DFT results

When Ba₃PtS₄Se₂Zr (Cc, monoclinic) is calculated with HSE, the theoretical band gap is 2.44 eV.
We ran r²SCAN on GeSi7 (P-43m) and found that its shear modulus G is 67 GPa and its modulus of elasticity in tension is 163 GPa.
We ran r²SCAN on BeCs₂O₈Ti₃ (P2₁, monoclinic) and found that its bulk modulus B_0 is 36 GPa.
When MAB phase AlB₂Mo₂ is calculated with r²SCAN, the formation enthalpy is -0.48 eV per atom.
When Ag₃Ba₂NaTe₉Y₃ (Cmcm, orthorhombic) is calculated with GGA-PBEsol, the bulk modulus B_0 is 35 GPa.
When CuGeAsS (R3m) is calculated with the study of doping limits (r2SCAN, against HSE06's band edges), the n-type doping limit below the conduction band minimum is -0.48 eV and the VBM-referenced Fermi energy at the hole-doping limit is -0.77 eV.
When BaSbSc₄SnTe₄ (P2/m, monoclinic) is calculated with r²SCAN, the formation enthalpy is -1.30 eV per atom.
We ran r2SCAN+rVV10 on CaN₃Ti₂ (P3̄m1, trigonal) and found that its ρ is 4.61 g/cm³, its energy relative to competing phases is 0 meV/atom, its E_coh is 6.21 eV per atom and its N(E_F) is 0.28 per eV per atom.